Calculated properties

| Formula | Symmetry | Case | Method | Remark | Energy of substitution [eV] |
|---|---|---|---|---|---|
| Y2RhNi3Ga4 | C222 | Pb substituting for Ga (site 1 of 3), 1 in 12 | DFT-PBEsol | - | 1.30 |
| Ba2LaNbO6 | C2/m | Sb substituting for Nb, 1 in 4 | DFT-r2SCAN | - | 4.33 |
| gamma-molybdenum monocarbide | - | Zn replacing Mo, 1 out of 18 | DFT (LDA) | doubtful: it includes the strain energy of another functional's geometry | 4.39 |
| trigonal MnCaF6 | No. 149 | Sr replacing Ca, 1 out of 6 | DFT-PBEsol | - | -0.07 |
| cubic Ir7Ru | No. 225 | Ni replacing Ir (next to 12 Ir), 1 out of 28 | r²SCAN+rVV10 | - | 0.19 |
| orthorhombic Ag3PSe4 | No. 31 | Ge replacing P, 1 out of 4 | DFT-r2SCAN | - | -0.22 |
| rhombohedral TlK2AsCl6 | No. 146 | Rb replacing K (site 1 of 2), 1 out of 6 | PET-OMat-S (machine-learned potential) | - | -0.01 |
| D024 Pt3Zr | - | Y replacing Zr (site 2 of 2), 1 out of 8 | WC | doubtful: it includes the strain energy of another functional's geometry | 0.03 |